Formula & Space group & System & Method & Remark & Result \\
\hline
orthorhombic LaAuSbBi & No. 25 & - & vdW-DF-C09 & doubtful & D(E) averaged from about 0.2 eV below to about 0.2 eV above E_F 0.335 states/eV per atom \\
tetragonal V4Mo3Ni & No. 123 & - & r2SCAN & - & D(E) averaged from about 0.2 eV below to about 0.2 eV above E_F 0.817 states/eV per atom; spin polarisation in the vicinity of the Fermi level 19.77 %; maximum local spin moment 0.723 μ_B \\
cubic TiSb & No. 198 & same cell size and shape as ZrSb & TM & - & D(E) averaged from about 0.2 eV below to about 0.2 eV above E_F 0.662 states/eV per atom \\
BaCu2Si & R3m & - & HISS & - & D(E) averaged from about 0.2 eV below to about 0.2 eV above E_F 0.400 states/eV per atom; average v_F 5.093 10⁵ m/s \\
tetragonal InBi & No. 129 & -2.4% (100) biaxial strain & r2SCAN & doubtful & D(E) averaged from about 0.2 eV below to about 0.2 eV above E_F 0.246 states/eV per atom; average v_F 6.248 10⁵ m/s; E(ε) − E(0) 4.462 meV atom⁻¹ \\
tetragonal Ga2Mg5Bi & No. 139 & +0.8% (001) biaxial strain & r2SCAN+rVV10 & - & D(E) averaged from about 0.2 eV below to about 0.2 eV above E_F 0.373 states/eV per atom \\
hexagonal Zr3PtNiAgAl3 & No. 174 & - & r2SCAN & - & D(E) averaged from about 0.2 eV below to about 0.2 eV above E_F 0.553 states/eV per atom; modulus of rigidity (Hill average) 58.87 GPa; E_Hill 155.2 GPa; second-order elastic constant C11 210.2 GPa; second-order elastic constant C12 94.72 GPa; second-order elastic constant C13 124.7 GPa \\
tetragonal ErIrSi3 & No. 107 & uniaxial strain ∥ [001]: +1.6%, transverse dimensions constant & MGGAC & - & D(E) averaged from about 0.2 eV below to about 0.2 eV above E_F 1.096 states/eV per atom; spin polarisation in the vicinity of the Fermi level -79.97 %; maximum local spin moment 2.623 μ_B \\
rhombohedral SnNS3 & No. 148 & - & SOGGA & - & D(E) averaged from about 0.2 eV below to about 0.2 eV above E_F 0.236 states/eV per atom \\
monoclinic NiAl2S4 & No. 12 & same cell size and shape as NiCr2S4 & PBEsol & - & D(E) averaged from about 0.2 eV below to about 0.2 eV above E_F 0.418 states/eV per atom \\
tetragonal Y5CoAg4 & No. 123 & - & PBEsol & - & D(E) averaged from about 0.2 eV below to about 0.2 eV above E_F 0.777 states/eV per atom; spin polarisation in the vicinity of the Fermi level -1.37 %; maximum local spin moment 0.910 μ_B \\
Sc3ZrPd2 & P4/mmm & - & PBEsol & - & D(E) averaged from about 0.2 eV below to about 0.2 eV above E_F 0.931 states/eV per atom; modulus of rigidity (Hill average) 39.36 GPa; E_Hill 104.2 GPa; second-order elastic constant C11 152.1 GPa; second-order elastic constant C12 78.18 GPa; second-order elastic constant C13 79.99 GPa \\
HfZrW4 & F-43m & - & r2SCAN & - & D(E) averaged from about 0.2 eV below to about 0.2 eV above E_F 0.391 states/eV per atom \\
monoclinic LaRuSnSi & No. 11 & - & r2SCAN & - & D(E) averaged from about 0.2 eV below to about 0.2 eV above E_F 0.339 states/eV per atom; modulus of rigidity (Hill average) 54.46 GPa; E_Hill 139.7 GPa; ν_H 0.282; aggregate compressional wave velocity V_P 4.930 km s⁻¹; shear sound speed (polycrystalline) 2.716 km s⁻¹ \\
monoclinic NbTe2 & - & -1% (100) biaxial strain & PBEsol & - & D(E) averaged from about 0.2 eV below to about 0.2 eV above E_F 0.416 states/eV per atom; E(ε) − E(0) 1.590 meV atom⁻¹; ⟨σ_∥⟩ (tension positive) -0.834 GPa \\
FeRh3Ni3 & I4mm & - & PBEsol & - & D(E) averaged from about 0.2 eV below to about 0.2 eV above E_F 1.542 states/eV per atom; spin polarisation in the vicinity of the Fermi level -13.02 %; maximum local spin moment 2.559 μ_B \\